Calculated properties

the reaction HfHCpCl2* → HfCpCl2* + H* on Hf/N-terminated HfN(100) was studied in harmonic transition-state theory on rev-vdW-DF2 (remark: this method missed its lab check on barriers), where its log10 of the forward rate constant in s⁻¹ at 200 °C equals 3.1, its log10 of the forward rate constant in s⁻¹ at 300 °C equals 4.9, its log10 of the forward rate constant in s⁻¹ at 400 °C equals 6.2 and its log10 of the reverse reaction rate per site in s⁻¹ at unit coverages and 300 °C equals 10.3. the reaction HCOOH* → HCO* + OH* on Ru(10-15) precovered with 1.8 (EtCp) per nm² (1.69 nm² cell) was studied in r2SCAN+rVV10//rev-vdW-DF2 (remark: the same calculation in rev-vdW-DF2 missed its lab check on clean surfaces' barriers; an adsorbed state may be short-lived), where its activation energy from the adsorbed reactant equals 0.57 eV. SiMe3(NMe2) adsorbed on bare Cu(110) (coverage 0.93 per nm², intact) was studied in rev-vdW-DF2, where its min. d(N–Cu), adsorbate N to surface Cu equals 2.18 Å. H interstitial near the Si(001) interface with Al₂O₃ (0.0 Å into the amorphous Al2O3 from interface 2, the lower (001) face of Si against Al2O3, bonded to 1 Si at charge +1, bonded to 1 Si at charge -1, Fermi level at the VBM of Si, against H2 molecules) was studied in HSE06 (remark: one site in one model; its rebonding leaves an atom further out short of a bond; not checked against measurements), where its E_f (q = 0) equals 1.32 eV. Within RPBE//rev-vdW-DF2, C2H4 adsorbed on Si-terminated HfSi(210) (axes b < c < a) (remark: the same calculation in rev-vdW-DF2 missed its lab check on binding energies) is found to have a harmonic-oscillator adsorption free energy at 10 Pa, 200 °C of 0.85 eV, a harmonic-oscillator adsorption free energy at 10 Pa, 300 °C of 1.07 eV and a harmonic-oscillator adsorption free energy at 10 Pa, 400 °C of 1.28 eV. The (Al_Si + F_O) complex in α-quartz silicon(IV) oxide (in its lowest form at each charge) was studied in HSE06 (remark: not checked against measurements), where its relaxation volume in charge state 0 equals 9.9 Å^3, its biaxial strain coefficient of the formation energy, (001) plane, tensile strain positive, charge state q = 0 equals -38 meV/%, its lowest slope of formation energy vs. tensile strain among defect orientations, uniaxial stress along [100], charge 0 equals -29 meV/% and its strain sensitivity of the defect formation energy under [100] uniaxial tensile stress, signed maximum over orientations (q = 0) equals -4 meV/%. A C atom (in C14H20HfO; bonded to H, 2 C and Hf, and to Mo of the surface) of reacted Hf(MeCp)2Me(OMe) (rearranged) on clean (110) surface of molybdenum (coverage 0.65 per nm²) was studied in r2SCAN ΔSCF on r2SCAN+rVV10 geometries (remark: its lab check passed, but had no case like this; other products may be lower), where its C 1s binding energy (referenced to the Fermi level, calibrated to one measured line) equals 284.56 eV. Within HSE06 on r2SCAN geometries, an In atom (bonded to 6 O; 3.13 Å from the defect) at interstitial H (charge -1; as H on metal; nearest metals In at 1.7 Å, In at 3.1 Å, In at 3.1 Å, In at 3.2 Å and In at 3.5 Å) in amorphous In2O3 (remark: such values missed their lab check, which had only other elements; a learned potential made the glass; usually not the lowest form at this charge; includes a lasting rearrangement of the glass) is found to have a C_Q (e²qQ/h) of ¹¹⁵In of 220 MHz. A Si atom (bonded to 4 Cl) of intact adsorbed SiCl4 on clean (10-10) surface of β-Si₃N₄ (coverage 0.76 per nm²) was studied in r2SCAN on r2SCAN+rVV10 geometries (remark: at best metastable, as a reacted form is lower; less sure, as electrons probably drifted into a level that the hole pulls down), where its Bader charge of Si with the core hole (hole charge included) equals 2.25 e and its adsorbate Bader electron gain in the core-hole state (overstates charge transfer) equals 0.22. The (Al_Si + Hᵢ) complex in zircon (ZrSiO₄) (charge -1, spin 1/2, about C1 symmetry, nucleus: O with 1 Si at 1.60 Å and 2 Zr at 2.19 to 2.20 Å, 2.19 Å from the atom with the most spin) was studied in r2SCAN on HSE06 geometries (remark: this charge is never the stable one), where its N↑ − N↓ in the atom's Voronoi cell equals 0.038 electrons. Within PBEsol ΔSCF on r2SCAN+rVV10 geometries, a Cl atom (bonded to 3 Rh of the surface) of the adsorbed product of the step WCl5 → WCl4* + Cl* on clean (111) surface of rhodium (coverage 1.01 per nm²) (remark: not checked against measurements; the product may have lower forms) is found to have a ΔBE(Cl 2p3/2) vs. Cl bonded to H in HCl(g) (adsorbate-free surface work function Φ added) of -3.42 eV. A Ga atom (bonded to 3 N at 1.95 to 2.00 Å; 1.9 Å from the defect's centre; 3.5 Å into the GaN from the interface at the Ga face (0001) of GaN) at an N vacancy (charge 0; spin moment 1 μB; 4.2 Å into the GaN from the interface at the Ga face (0001) of GaN) in a stack of pseudomorphic Al0.25Ga0.75N on GaN(0001) was studied in r2SCAN ΔSCF on HSE06 geometries (remark: atoms' shifts narrowly missed their lab check; one small model of the interface; the alloy is an ordered stand-in; the mean of any spin-split line), where its Ga 2p XPS peak shift towards higher binding energy from the mean peak position inside defect-free GaN equals -0.22 eV. Within PBEsol on r2SCAN geometries, interstitial Mn in V2AlC (P63/mmc) (remark: not checked against measurements) is found to have a dissolution energy of Mn, referenced to bulk Mn of 3.42 eV. Ir_Si in zircon-type hafnium(IV) silicate was studied in DD-RSH-CAM, where its nearest-neighbour distance d_NN of Ir (neighbour: O), charge +2 equals 1.73 Å, its displacement of Ir from the lattice site in charge state +2 equals 0.30 Å, its nearest-neighbour distance d_NN of Ir (neighbour: O), charge +1 equals 1.79 Å, its displacement of Ir from the lattice site in charge state +1 equals 0.00 Å, its nearest-neighbour distance d_NN of Ir (neighbour: O), charge 0 equals 1.84 Å and its displacement of Ir from the lattice site in charge state 0 equals 0.01 Å. Within r2SCAN on HSE06 geometries, the (B_Al + Y_Al) complex in wurtzite aluminium nitride (P6₃mc) (charge -1, spin 1/2, about Cs symmetry, nucleus: Al with 4 N at 1.88 to 1.92 Å and 1 B at 2.39 Å, 2.39 Å from the atom with the most spin, mean of 2 alike) (remark: the isotropic part lacks core polarization) is found to have a ²⁷Al Fermi contact coupling A_iso of -9.41 MHz and a ²⁷Al anisotropic hyperfine constant b (A∥ = a + 2b) of 7.42 MHz. the gas-phase dissociative electron attachment e⁻ + Ti(NCO)(NMe2)3 → Ti(NMe2)3⁻ + NCO was studied in ωB97M-V//ωB97X-D3(BJ) (remark: not checked against measurements; a ground state's spin is unsure), where its reaction threshold energy from thermochemistry at 0 K equals 4.77 eV. Within RPBE, diffusion of the Si vacancy along the coincidence interface of tetragonal MoSi2(110) with N-terminated TiN(111) (matched at 4:9 surface cells, rotated by 0.1°, TiN strained by 0.9% and 0.6%) (remark: the same calculation in r2SCAN missed its lab check; an idealized interface) is found to have an energy of the defect at the boundary minus that of the same defect in bulk MoSi₂ of -1.12 eV. subsurface N_i in ScSi(010) (Sc termination) (axes c < a < b, 1.7 N atoms/nm², most stable site up to 2.15 Å deep) was studied in RPBE on rescaled rev-vdW-DF2 geometries (remark: the same calculation in rev-vdW-DF2 missed its lab check on pure metals; reference state: run without spin, though it may be magnetic), where its ΔE relative to on-surface N equals 0.51 eV. Dissolved Rh in titanium(IV) carbide (Fm-3m) (rich limits set by the pure elements or spontaneous vacancies, ignoring other compounds) was studied in PBEsol on r2SCAN geometries (remark: not checked against measurements), where its activation energy for interstitial diffusion at equilibrium under Ti-rich conditions, referenced to the most stable site equals 6.10 eV and its activation energy for interstitial diffusion at equilibrium under C-rich conditions, referenced to the most stable site equals 6.77 eV. Within r²SCAN, Heᵢ diffusion in Mo₃Al (Pm-3n) (at the highest saddle for diffusion in three dimensions, He next to 3 Mo and 1 Al) is found to have a d_min(He-Mo) of 1.83 Å, a d_min(He-Al) of 1.92 Å, a separation of the helium atom from the closest ideal He-neighboring molybdenum lattice site of 1.64 Å and a jump length of He of 1.35 Å. the first TS for cleaving the Si-N bond of a Si(NH₂)F₂-N(SiH₃)₂ silicon nitride cluster with HF in the presence of HCl, in aqueous solution (3 further explicit waters, etchant at 1 mol/L, its parts already together, associative path; at this point: Si-F forms and H transfer) was studied in B3LYP-D4/C-PCM, where its internuclear distance of the scissile Si–N bond to the leaving group equals 1.680 Å, its magnitude of the imaginary wavenumber equals 148 1/cm, its d(Si–F) of the forming bond equals 2.368 Å and its angle θ between the incipient bond and the bond to the leaving group (LG) equals 83 deg. A neutral In atom on Si's site in clean 2×1 reconstruction of Si(001), using a four-dimer slab cell (1.18 nm² cell) was studied in HSE06-D3(BJ)//r2SCAN+rVV10 (remark: r2SCAN+rVV10 missed its lab check; its electronic state is in doubt; may include the trapping of the dopant's carrier), where its E_seg(9→1), top layer, negative = favourable equals -1.71 eV, its segregation energy from the ninth to the second atomic layer, negative if favourable equals -1.01 eV, its segregation energy from the ninth to the third atomic layer (between the dimer rows), negative if favourable equals -0.52 eV, its segregation energy from the ninth to the third atomic layer (under a dimer row), negative if favourable equals -0.92 eV, its energy of the atom in the fourth layer between the dimer rows relative to the ninth layer equals -0.33 eV and its segregation energy from the ninth to the fourth atomic layer (under a dimer row), negative if favourable equals -0.23 eV. Within r2SCAN+rVV10, Y/Cl co-substituted polar orthorhombic Hf₀.₅Zr₀.₅O₂, Y at 6.25% of the cation sublattice and Cl at 3.12% of the anion sublattice (stress-free, one quasi-random Hf15Zr15Y2O62Cl2 cell) is found to have a volume per cation of 34.41 Å^3 and an average anion off-centring along the polar direction, relative to the fluorite sites of 0.301 Å. Within PBEsol on HSE06 geometries, Ru_Si in 4H-carborundum (P6₃mc) (4H polytype, charge +1, spin 1/2, on the hexagonal site of Si, about C1 symmetry, nucleus: Ru with 4 C at 1.95 to 1.97 Å, part of the defect and with the most spin) (remark: transition-metal guests' couplings missed their lab check; sensitive to the k-mesh; rough, as it's sensitive to the k-mesh; the orbital term is left out, and may be large) is found to have a ¹⁰¹Ru isotropic hyperfine constant of 27.1 MHz and an axial component b of the ¹⁰¹Ru hyperfine tensor (A∥ = A_iso + 2b) of 24.5 MHz. A free-standing 1.62 nm diameter [110] nanowire of tantalum monoarsenide (I4₁md) (58 atoms per repeat, as Ta29As29, 300 K, current along the wire) was studied in PBEsol on rescaled r2SCAN geometries (remark: not checked against measurements; partly reconstructed from the ideal cut; a lower structure may have been missed), where its Sharvin conductance equals 3.42 G₀, its area-normalized ballistic conductance equals 0.129 ×10¹⁵ S/m², its ballistic conductance per area normalized to the bulk value equals 2.96 and its bulk-normalized conductivity (CRTA, same τ as bulk) equals 0.765. Within r2SCAN on HSE06 geometries, the (Ca_Ga + Si_Ga) complex in alpha-gallium mononitride (charge +1, spin 1/2, about C1 symmetry, nucleus: Ga with 4 N at 1.92 to 1.96 Å, 1.96 Å from the atom with the most spin) (remark: the isotropic part lacks core polarization; in a test radical the isotropic part was over 25% off the all-electron value) is found to have an A_iso(⁶⁹Ga) of -91.7 MHz and an anisotropic part (A∥ − a_iso)/2 of the ⁶⁹Ga hyperfine interaction of 2.25 MHz. Within r2SCAN-D4/SMD//B3LYP-D4, the transformation of HOCl plus SiH(OH)₂(SiH₃) into HCl plus Si(OH)₃(SiH₃) under aqueous conditions (undissociated molecules at 1 mol/L in pure water, no explicit solvent) (remark: checked against only a few measurements) is found to have a Gibbs free energy of reaction at 25 °C of -365.8 kJ mol⁻¹. Antisite disorder in zirconium trialuminide (Pm-3m) (long-range order parameter 0.00, where 1 is ordered and 0 random) was studied in PBEsol (remark: the lattice partly rebuilt itself on relaxing; a cell changed shape, which a film might not allow), where its RMS atomic displacement from lattice sites equals 0.59 Å and its maximum principal strain across cells, referenced to the volume-matched perfect crystal, with an uncertainty of up to 2 percentage points equals 26.0 %. Pb on Zr's site in HfZrO4 (P21) (an ordered alloy, in the growth that favours it most, with chemical potentials relative to the elements of -1.39 eV for Pb and -9.04 eV for Zr) was studied in r2SCAN with HSE06 band edges (remark: not checked against measurements), where its E_f(q = 0, E_F = E_VBM) equals 0.99 eV, its E_f(q = -1, E_F = E_VBM) equals 4.07 eV, its E_f(q = -2, E_F = E_VBM) equals 6.91 eV and its defect formation energy with E_F halfway between the VBM and CBM equals 0.99 eV. Within LAK on r2SCAN geometries, an O atom (bonded to 2 In and 1 Ga; 2.57 Å from the defect) at interstitial H (charge -1; as a hydroxyl; nearest metals Ga at 2.5 Å, In at 2.5 Å, In at 2.7 Å, In at 2.7 Å and In at 2.8 Å) in amorphous oxide of In and Ga in the atomic ratio 1:1 (remark: such values missed their lab check; a learned potential made the glass; it may ionize in a larger cell; metals trap two of the electrons, and in HSE06 such forms are almost never as stable as charge +1; includes a lasting rearrangement of the glass) is found to have a ¹⁷O quadrupolar coupling constant C_Q of 4.62 MHz. The reaction TiI* + 3 F* → Ti vacancy + TiF3I(g) at a top Ti atom (originally bonded to 4 O and 2 F) on fluorinated anatase TiO₂(101) surface bearing 10.3 F per nm² (1.16 nm² cell) was studied in rev-vdW-DF2//r2SCAN+rVV10 (remark: not checked against measurements), where its energy cost of releasing the etch product from the surface into the gas phase equals 3.04 eV. Within r²SCAN, Fᵢ diffusion in rhombohedral perovskite lanthanum aluminium oxide (path: the lowest for long-range travel within one plane, charge +1) (remark: rough, as the host's stress is far from linear; depends on the cell's size; a rival form or path lies close; not checked against measurements) is found to have a minimum eigenvalue of ΔP_ij = P_ij(saddle) − ⟨P_ij(ground state)⟩, averaged over orientations, P being the elastic dipole tensor (positive for expansion) of -4.6 eV, a second-largest eigenvalue of the migration dipole tensor P_sad − ⟨P_gs⟩, ground state averaged over its orientations, positive sign for dilation of 5.3 eV and a largest principal value of the saddle-point elastic dipole tensor relative to the orientationally averaged ground-state dipole tensor (positive for lattice expansion) of 6.7 eV.